According to DFT (r2SCAN), Sc4BiPSe2 in P2/m has a colour parameter L* of 65, a CIELAB a* of 0.00, a color parameter b* of 0.00 and a metric chroma C*ab of 0.00.